LAK on r²SCAN geometries run on amorphous Ga-Zn oxide (Ga:Zn = 1:5), Zn atom (bonded to 3 O and 1 H; to 4 O without the defect; 1.70 Å from the defect) at an O vacancy holding one H (charge -1; as H on metal; the missing O was bonded to 4 Zn; nearest metals Zn at 1.6 Å, Zn at 1.8 Å, Zn at 2.1 Å, Zn at 2.3 Å and Zn at 3.1 Å) (remark: such values missed their lab check; a learned potential made the glass; it may ionize in a larger cell; metals trap two of the electrons, and in HSE06 such forms are almost never as stable as charge +1) finished: ⁶⁷Zn quadrupolar coupling constant C_Q = 22.8 MHz